First-principles data

Formula, Functional, Result
model 2 of the Σ17(530) Cu grain boundary, r²SCAN, grain boundary formation energy 1.31 J/m^2; GB expansion e_GB 0.423 angstrom; specific resistance 0.2075 fΩ m²
Σ = 3 (112) boundary in elemental molybdenum, "r2SCAN (relaxing)", grain boundary formation energy 0.72 J/m^2; GB expansion e_GB 0.0223 angstrom; specific resistance 0.5684 fΩ m²
"Σ11(332) grain boundary in Rh, second form", PET-MAD (a learned potential), grain boundary formation energy 1.30 J/m^2; GB expansion e_GB 0.273 angstrom
form II of the (10-13) grain boundary in Ru, PET-MAD (a learned potential), grain boundary formation energy 0.916 J/m^2; GB expansion e_GB 0.0679 angstrom
Ir Σ9(221) GB (form II), PET-MAD (a learned potential), grain boundary formation energy 1.38 J/m^2; GB expansion e_GB 0.400 angstrom